First-principles data

The (10-10) surface plane of wurtzite ZnS (16.2 Å slab) was studied in revPBE+D3, where its ionization energy equals 5.9 eV. In the lab, ZnS (phase not stated) shows an ionisation energy of 7.5 eV. Ge3Si in P3m1 was studied in HSE06, where its calculated smallest direct gap equals 0.543 eV. Within revPBE+D3(BJ), InGaAlN3 in P21 (remark: doubtful: it includes the strain energy of another functional's geometry) is found to have an E_f of -0.8 eV/atom. Within PBEsol, Li4BaN2 in I41/amd is found to have a volume per atom of 15 Å3/atom. Cd6Hg2SeSTe6 in R3m was studied in PET-MAD-S 1.6 (machine-learned potential), where its Hill shear modulus equals 13.19 GPa, its VRH-averaged elastic modulus E equals 35.68 GPa, its elastic constant C11 equals 63.86 GPa, its elastic constant C12 equals 31.99 GPa, its elastic constant C13 equals 27.32 GPa and its elastic constant C33 equals 62.90 GPa. The (110) surface plane of chalcopyrite MgSiN2 in I-42d (14.7 Å slab) was studied in PBEsol, where its E_surf equals 2.2 J/m2. Within PBE0, an In(Pb) center in pre-perovskite PbTiO3 in I4/m (1-in-8 replacement) is found to have a calculated HOMO-LUMO gap of 2.179 eV, a net μ_spin per cell of 1 μ_B and a maximum local spin moment of 0.114 μ_B. Within PET-OMat-S (machine-learned potential), Bi substituting for Ta in TaMoS2Se2 in P-6m2 (1 in 4) (remark: doubtful: it includes the strain energy of another functional's geometry) is found to have a substitution energy of 4.9 eV. Within vdW-DF-cx, GaScAl2B2N6 in Cm is found to have a m_e* of 1.68 m_e. VMo3Co4Si4 in P-43m was studied in PBE, where its net spin moment equals 0.2 μB per atom. Within HSEsol, CdI2-type SnSe2 is found to have a calculated smallest direct gap of 1.491 eV. Experimentally, SnSe2 (P-3m1) has a smallest direct gap of 1.97 eV (CdI2 type, single crystal, 77 K, allowed direct transitions, optical absorption edge). A sheet of As2Te3 in C2/m (1 ML) was studied in PBE+D3(BJ), where its ionization energy equals 4.7 eV. Within MACE-MPA-0 (machine-learned potential), a Ti(Mo) (q = 0) center (site 1 of 2) in TiMo2ReS8 in Pmm2 (supercell size: 24 atoms, reference: pure elements) (remark: doubtful: it includes the strain energy of another functional's geometry) is found to have an E_form of -1.2 eV. The (110) surface plane of anatase-type ZrO2 (7.1 Å slab) was studied in rigid-ion Morse (force field), where its E_surf equals 2.7 J/m2. As measured, ZrO2 (monoclinic, P21/c) has a mean surface energy of 1.9 J/m² (surface enthalpy, derived from experimental data). Within PBE, a Ga(Sn) center in Si2GeSn in R3m (1-in-7 replacement) is found to have a substitution energy of -0.4 eV. C54 TiGe2 was studied in BLYP (remark: doubtful: it includes the strain energy of another functional's geometry), where its E_f equals -0.1 eV/atom. Within PBE, Rb2FCl in P4/mbm is found to have a bulk elastic modulus of 14 GPa. Within PBE, the (11-20) surface of LiCrPBr in P3m1 (5.3 Å film) is found to have an ionization energy of 4.8 eV. The (100) surface plane of NaAlSi in P4/nmm (8.2 Å slab) was studied in r2SCAN, where its conduction band minimum below the vacuum level equals 3.2 eV. Within PBE, Ta5NbC6 in C2/m is found to have an E_f of -0.7 eV/atom. The (100) surface of WP2 in C2/m (3.7 Å film) was studied in PBEsol, where its E_surf equals 1.7 J/m2. Within SevenNet-l3i5 (machine-learned potential), the (010) surface plane of Ga4As3Sb in Cm (4.1 Å slab) is found to have an E_surf of 0.4 J/m2. Within PBEsol, TaNbN in P3m1 is found to have an E_f of -1.0 eV/atom. Within PET-OMat-S (machine-learned potential), the (001) surface of FeGa3 in P42/mnm (6.6 Å film) is found to have an E_surf of 1.5 J/m2. A S(N) center (site 2 of 2) in β-Si3N4 (1-in-16 replacement) was studied in PBE+D3(BJ) (remark: doubtful), where its net μ_spin per cell equals 0.161 μ_B and its maximum local spin moment equals 0.011 μ_B. Within r2SCAN, SiC3 in P-4m2 is found to have a calculated band gap of 1.6 eV. Within PBEsol, an O(i) (q = 0) center in ZrMoN2 in P-6m2 (supercell size: 32 atoms, reference: pure elements) is found to have an E_form of -1.3 eV. A V(Se) (q = 0) center (site 3 of 3) in Hf2ZrSe6 in P-3m1 (36 atoms per supercell) was studied in optB88-vdW (remark: doubtful: the moment doesn't fit the electron count, so bands are partly filled on this k-mesh), where its net μ_spin per cell equals 1.692 μ_B and its maximum local spin moment equals 0.384 μ_B. Within HSE06@PBE, a V(Se) (q = 0) center (next to 2 Mg and 2 Zn) in MgZn4Se3Te2 in Cm (30 atoms per supercell) is found to have a calculated maximum gap around the Fermi energy of 2.172 eV and a calculated HOMO-LUMO gap of 2.172 eV. A Nb(Hf) center (next to 2 C and 4 N) in Hf3C2N in I4/mmm (1-in-15 replacement) was studied in PBEsol, where its substitution energy equals 1.3 eV. Within PBEsol, the (11-20) surface plane of MgRuN2 in R3m (9.8 Å slab) is found to have an ionization energy of 3.7 eV. Within PBE, the (001) surface of LuNi4P2 in P42/mnm (7.1 Å film) is found to have a work function φ of 4.3 eV.